* In2Cu (space group Cmmm): rev-vdW-DF2 computed E_gap 0.0 eV
* B3NPAs (space group Cm): LDA (remark: doubtful: it includes the strain energy of another functional's geometry) formation energy per atom -0.2 eV/atom
* Al7P4As2Sb (space group Cm): PBE m_h* (harmonic average over directions) 0.357 m_e
* scandium phosphide (space group P6_3/mmc): PBEsol (remark: without LO-TO splitting) highest Γ-point phonon frequency 361 1/cm